Computed values

compound; symmetry; method; calculated band gap [eV]
HAsO2; P21, no. 4; evGW0; 6.51
NaCaCuO2; I4mm, no. 107; LAK; 2.36